## MoHfN2 (P-6m2)
PBE results
remark: without LO-TO splitting
highest zone-center phonon: 507 cm-1

## GeGa2Te4, 2D form
PW91 results
remark: doubtful
work function: 5.1 eV

## AsSbSTe2 (R3m)
PBE+D3(BJ) results
volume: 26 Å³/atom

## SnRb2BrClI4 (I4mm), on the lattice of Cs2SnBrClI4
r2SCAN results
mean distance to the nearest neighbour: 3.022 Å
mean distance from the Rb site to its 12 nearest neighbours: 4.085 Å

## AgMg2Li (Fm-3m)
MACE-MPA-0 (machine-learned potential) results
formation energy: -0.2 eV/atom

## Hf4CN3 (C2/m), C2/m order with 42% unlike pairs
PBEsol results
computed band gap: 0.0 eV

## HgCd7S6Te2 (P3m1), -1% biaxial strain in the (0001) plane
PBEsol results
volume: 27 Å³/atom

## TaAsO5 (Pnma)
PBE results
lattice constant a: 11.80 Å
lattice constant b: 5.569 Å
lattice constant c: 6.952 Å
density: 4.885 g/cm³
mean distance to the nearest neighbour: 1.760 Å
shortest distance from Ta to its first shell of neighbours: 1.914 Å

## Ba2SO (P4/mmm)
SevenNet-0 (machine-learned potential) results
volume: 28 Å³/atom

## Mg4N (Pm-3m)
PBE results
density of states within about 0.2 eV of the Fermi level: 0.376 states/eV per atom
shear modulus (Hill average): 38.86 GPa
Young's modulus (Hill average): 96.50 GPa
elastic constant C11: 95.20 GPa
elastic constant C12: 45.80 GPa
elastic constant C44: 52.65 GPa

## Ga4ZnMgO8 (F-43m)
mBJ results
electron effective mass: 0.36 m_e

## SiGe5C2 (P3m1)
rev-vdW-DF2 results
density: 5.202 g/cm³
mean distance to the nearest neighbour: 2.175 Å
lattice constant a: 3.234 Å
lattice constant c: 14.63 Å
mean distance from the Si site to its first shell of neighbours: 2.410 Å